MeOH adsorbed on hydroxylated monoclinic HfO2(-111), with 2.3 terminal OH and 2.3 bridging OH per nm², molecular adsorption, coverage 0.76 nm⁻² | HSE06-D3//r2SCAN+rVV10 (remark: not checked against measurements) | E_ads (negative for stable adsorption): -1.39 eV